Simulation summary

| Formula | Case | Method | Remark | Mean Br-Al ICOHP for added bromine bonded to 1 Al [eV] | Mean BO(Br–Al) by ICOBI, added Br bonded to 1 Al |
|---|---|---|---|---|---|
| a rearranged form of amorphous Al2O3 with OH, after replacing 5.4 OH per nm² by Br | 1.11 nm² cell | r2SCAN+rVV10 | a rebuilt layer, which a real surface needn't reach; from a provisional projection; one patch of a glass that a learned potential made | -6.64 | 0.87 |